Computed values

compound; system; theory; remark; fraction of the CBM state localized on layer 5 from the bottom [%]; fraction of the CBM state localized on layer 6 from the bottom [%]
6-layer stack of BN in Ab Bc Ca Bc Ab Bc stacking; site order: bottom to top, uppercase = anion; r2SCAN+rVV10; not checked against measurements; 9; 2